DFT results

TPSS gives Cs2FeCdC6N6 [Fm-3m] (remark: doubtful: it includes the strain energy of another functional's geometry) a formation energy of -0.20 eV/atom.
PBE predicts that tetragonal InSi2VO8 [No. 119] has a formation energy of -2.09 eV/atom.